With GGA-PBE, we obtain for TaNbSe3 (P21/m) a density of states within about 0.2 eV of the Fermi level of 0.446 states/eV per atom.
Calculations on a 2D sheet of NbMoS$_3$Se (uniaxial ε = -0.75% along the shortest lattice translation) with r2SCAN+rVV10 yield a density of states within about 0.2 eV of the Fermi level of 0.426 states/eV per atom.
Calculations on the hafnium tantalum carbide HfTa$_4$C$_5$ (R$\bar{3}$m) (+1% biaxial strain in (0001), no Poisson relaxation) with r2SCAN meta-GGA yield a density of states within about 0.2 eV of the Fermi level of 0.259 states/eV per atom.
With GGA-PBEsol, we obtain for the Li-Pd-In compound Li$_2$PdIn (F$\bar{4}$3m) a density of states within about 0.2 eV of the Fermi level of 0.369 states/eV per atom and a mean Fermi velocity of 8.880 10⁵ m/s.
With optB86b-vdW, we obtain for Cd4S2SeTe (P4mm) a density of states within about 0.2 eV of the Fermi level of 0.124 states/eV per atom.
Calculations on the ruthenium nickel tin silicide RuNiSnSi (Pmn2$_1$) with GGA-PBE yield a density of states within about 0.2 eV of the Fermi level of 0.439 states/eV per atom.
Calculations on InPGe (P63/mmc) with r2SCAN+D3(BJ) (remark: doubtful) yield a density of states within about 0.2 eV of the Fermi level of 0.374 states/eV per atom.
Calculations on GaBNP (P3m1) with r2SCAN meta-GGA yield a density of states within about 0.2 eV of the Fermi level of 0.140 states/eV per atom.
With r2SCAN+rVV10, we obtain for AlBP2 (C2/m) a density of states within about 0.2 eV of the Fermi level of 0.233 states/eV per atom.
Calculations on BaGeSi (R3m) with GGA-PBE yield a density of states within about 0.2 eV of the Fermi level of 0.254 states/eV per atom and a mean Fermi velocity of 3.760 10⁵ m/s.
With GGA-PBE, we obtain for rhombohedral Sb (R-3m) (at 4 GPa) (remark: doubtful) a density of states within about 0.2 eV of the Fermi level of 0.145 states/eV per atom.
With GGA-PBEsol, we obtain for ordered Ge$_{0.75}$Sn$_{0.25}$ (P2$_1$/m) (-0.8% equibiaxial strain in (001)) a density of states within about 0.2 eV of the Fermi level of 0.149 states/eV per atom, an energy relative to the unstrained cell of 1.271 meV/atom and a mean in-plane stress, positive in tension of -0.940 GPa.
Calculations on the hafnium ruthenium nickel silicide HfRu$_2$NiSi$_4$ (Pm) with LDA (VWN) yield a density of states within about 0.2 eV of the Fermi level of 0.342 states/eV per atom.
Calculations on Ge$_2$InSbTe$_5$ (P3m1) (uniaxial [1$\bar{1}$00] strain of +3%) with DFT-LDA (remark: doubtful) yield a density of states within about 0.2 eV of the Fermi level of 0.311 states/eV per atom.
With r2SCAN meta-GGA, we obtain for WRu2Al (Fm-3m) a density of states within about 0.2 eV of the Fermi level of 1.010 states/eV per atom and a mean Fermi velocity of 2.504 10⁵ m/s.
Calculations on Sr2TiRuO6 (I4/m) (+1.6% biaxial strain in the (001) plane) with GGA-PBE yield a density of states within about 0.2 eV of the Fermi level of 0.251 states/eV per atom, a spin polarisation near the Fermi level of -78.85 %, a largest spin moment on one atom of 1.372 μB, an energy relative to the unstrained cell of 5.398 meV/atom and a mean in-plane stress, positive in tension of 4.641 GPa.
With LDA (VWN), we obtain for the Au-Ag-Pd-Sn compound Au$_4$AgPdSn$_2$ (R3m) a density of states within about 0.2 eV of the Fermi level of 0.308 states/eV per atom.
With r2SCAN+rVV10, we obtain for the magnesium iron oxide MgFeO$_3$ (R$\bar{3}$) (+4.5% biaxial strain in (0001), no Poisson relaxation) a density of states within about 0.2 eV of the Fermi level of 0.731 states/eV per atom, a spin polarisation near the Fermi level of 13.08 % and a largest spin moment on one atom of 2.630 μB.
Calculations on the Pd-Cu-Au-In compound PdCuAuIn (F$\bar{4}$3m) (under 5 GPa pressure) with GGA-PBEsol yield a density of states within about 0.2 eV of the Fermi level of 0.313 states/eV per atom and a mean Fermi velocity of 11.52 10⁵ m/s.
With GGA-PBEsol, we obtain for the scandium niobium silicide ScNbSi$_4$ (I4/mmm) a density of states within about 0.2 eV of the Fermi level of 0.542 states/eV per atom.
With GGA-PBE, we obtain for the hafnium nitride HfN (Fm$\bar{3}$m) (constrained to the TiN lattice) a density of states within about 0.2 eV of the Fermi level of 0.251 states/eV per atom and a mean Fermi velocity of 12.54 10⁵ m/s.
With BLYP, we obtain for WMo3N4 (P2/m) a density of states within about 0.2 eV of the Fermi level of 0.450 states/eV per atom.
Calculations on the La-Pt-Ga compound LaPt$_3$Ga$_2$ (P6/mmm) (+1% equibiaxial strain in (0001)) with r2SCAN meta-GGA yield a density of states within about 0.2 eV of the Fermi level of 0.334 states/eV per atom, an energy relative to the unstrained cell of 3.258 meV/atom and a mean in-plane stress, positive in tension of 2.644 GPa.
With TPSS, we obtain for Ta2Si3C3Sn2 (R3m) a density of states within about 0.2 eV of the Fermi level of 0.620 states/eV per atom.